DFT-LDA predicts that SnTeSe [P1, No. 1] has a mean atomic volume of 27 Å³/atom.

optB88-vdW predicts that Si2CN4 [Aea2, No. 41] (-2.4% [100] uniaxial strain) has a calculated energy band gap of 4.5 eV.